Computed values

Zr$_5$Ti$_3$Pd$_2$Au$_2$ (Imm2)
functional: PET-OMat-S (machine-learned potential)
volume: 19.3 Å³/atom